[HSE06-D3//r2SCAN+rVV10] N2 adsorbed on GaN(0001) with OH on 3/4 of the top Ga atoms and H2O on the remaining 1/4, adsorbed without dissociation, 0.95/nm² (remark: not checked against measurements; the slab has an unscreened polarization field; the surface is metastable, as it has a lower form): adsorption energy E_ads (negative = exothermic) = -0.13 eV
[HSE] In dangling bond (backed by two P and one O) with Si in place of the In near the interface of Al2O3 on In-terminated InP(001), in InP, 0.3 Å from the lower cation-terminated InP(001)/Al2O3 interface (no. 2) (remark: one site in one model; one charge is only metastable; the defect moves or rebonds away from this site; a nearby site is lower; a lower state of another sort isn't counted; this method missed its lab check): (+1/0) charge transition level above the VBM of InP = 3.00 eV
[r²SCAN] an extra Pd atom in amorphous HfO2, charge -1, mean over cells' lowest sites (remark: this method missed its lab check; a learned potential made the glass; an electronic state is unsure): distance from Pd to its nearest neighbor = 2.25 Å
[r2SCAN-D4//ωB97X-D3(BJ)] gas-phase dissociative ionization e⁻ + AsMe2(NiPr2) → AsMe2 + NiPr2⁺ (rearranged) + 2 e⁻ (remark: not checked against measurements): 0 K thermochemical threshold energy = 6.80 eV
[HSE06 ΔSCF on r2SCAN+rVV10 geometries] bare Cu2O(111), C atom (bonded to 3 H and Si; one of 2 alike) of intact adsorbed SiMe2(NMe2)2, coverage 0.81 per nm² (remark: not checked against measurements; another termination may be more stable; the surface is metastable, as it has a lower form): C 1s photoemission peak shift on the binding-energy scale, taking C coordinated to 3 H and one Si in vapor-phase SiMe2(NMe2)2 as zero = 0.16 eV
[HSE06 (relaxed in HSE06)] interstitial F in non-crystalline Ga-Zn oxide of metal ratio Ga:Zn = 1:2, site where it relaxes to a fluoride ion in the -1 charge state, d(F–Ga) = 1.92 Å, d(F–Zn) = 2.25, 2.31 Å, EF = EC, μ_F = ½E(F2) (remark: a learned potential made the glass; not checked against measurements; one site in one model; includes a lasting rearrangement of the glass): formation energy in charge state -1 = -3.08 eV
[HISS] Cl interstitial in amorphous In-Ga-Zn-O (In:Ga:Zn = 4:2:3), EF at the CBM, referenced to ½Cl2 (remark: a learned potential made the glass; not checked against measurements): SD of E_form over sites (charge state -1) = 0.52 eV
[ωB97M-V with measured sublimation enthalpies and rev-vdW-DF2's formation energy of the solid] the reaction TiCl4(g) + 11/2 SiH4(g) → TiSi2(s) + 1/2 SiCl2(g) + 3 SiH3Cl(g) + 13/2 H2(g) (remark: this method missed its lab check): reaction enthalpy ΔH at T = 298 K = -0.70 eV
[RPBE//rev-vdW-DF2] bond cleavage in HCOOH* to yield CHOH* and O* on Rh(211) with an acetylacetonate adlayer of 1.7 ligands nm⁻², 1.78 nm² cell, acac: acetylacetonate: forward barrier Ea,fwd, referenced to the adsorbed reactant = 1.08 eV, reverse barrier height, Eb,rev, from products at infinite separation on the surface = 1.23 eV
[r2SCAN-D4//rev-vdW-DF2] sublimation Mg2(C9H21Si2)4(s) → Mg2(C9H21Si2)4(g) (C9H21Si2 has SMILES C[Si](C)(C)C=C[CH-][Si](C)(C)C), crystal type: molecular, space group: P21, formula units per primitive cell: 2 (remark: the same calculation in rev-vdW-DF2 missed its lab check on differences between like compounds): ΔE_sub (static, no vibrations) = 172.8 kJ mol⁻¹, sublimation enthalpy at 298 K, estimated as the static lattice energy magnitude minus 2RT = 167.8 kJ mol⁻¹, DFT-D4 dispersion term in the electronic sublimation energy = 137.1 kJ mol⁻¹
[r2SCAN+rVV10] slab of Ge(110) whose top-layer atoms are each capped with one H, etch step (*Ge)(*GeH)2GeI + HI(g) → (*GeH)2GeI2 + *GeH (HI breaking the Ge-Ge back bond), lateral cell size: 1.36 nm² (remark: other bonds change too): zero-point energy term ΔZPE in the reaction barrier from the adsorbed state = -0.03 eV, ZPE(TS) − ZPE(separated reactants) = -0.02 eV, ZPE correction to ΔE_rxn (product relative to separated reactants) = 0.06 eV
[r2SCAN+rVV10] (0001) face of beta-Si3N4 carrying 6.0 NH2 sites and 6.0 NH sites per nm², gain peak (mostly the bend of NH bonded to two Si) in the infrared difference spectrum (after less before, reacting groups only, field normal to the surface, 20 cm-1 line width) of the step N-H* + HfCl4 → N-HfCl3* + HCl, slab model with a cell area of 1.5 nm² (remark: such values missed their lab check in r2SCAN+rVV10; the product may have lower forms): harmonic frequency = 1159 cm^-1
[GGA-PBEsol] a 2-atom Sb cluster on bare ZrN(100), lowest form found, unreacted with the surface (remark: the same calculation in r2SCAN+rVV10 missed its lab check): island binding energy per atom with respect to well-separated adatoms (> 0 if bound) = -0.36 eV, energy cost of splitting off one atom as an isolated adatom = -0.71 eV, binding energy per atom relative to free atoms (positive = bound) = 3.15 eV
[r²SCAN] ordered Ga0.875Al0.125As (F-43m), lead at the aluminum position (Pb_Al), ordered phase of the alloy: net atomic charge of Pb from Bader analysis, defect charge state +1 = 0.60 e, net atomic charge of Pb from Bader analysis, defect charge state 0 = 0.58 e
[LC-ωPBE-D3(BJ)/SMD//B3LYP-D4 with no outer waters] the aqueous conversion of [Sn(C2HO4)(H2O)3]⁺ (roughly square pyramidal, singlet, ligand bound by 2 carboxyl O, protonated at carboxyl O) to [Sn(C2HO4)(H2O)4]⁺ (pentagonal pyramidal, singlet, ligand bound by 2 carboxyl O, protonated at carboxyl O), balanced by liquid water; ligand, in any protonation state: oxalate (remark: not checked against measurements): standard Gibbs free energy change at 25 °C = 10.1 kJ mol⁻¹
[harmonic transition-state theory on optB88-vdW//rev-vdW-DF2] transfer of one hydrogen atom from SiH2I2* to the surface, leaving SiHI2*, on NiSi(111) (Ni/Si-terminated, 2.6 preadsorbed PF3/nm²), periodic surface cell of 1.16 square nanometres (remark: the same calculation in rev-vdW-DF2 missed its lab check on clean surfaces' barriers; the barrier may be too high, as the path starts above the reactants' lowest state; the layer rearranges into a higher form than its reference, and a lower one may exist; any barrier to entering the layer is left out): decadic logarithm of the reactive sticking coefficient at 300 °C in the absence of blocking by the layer = -5.2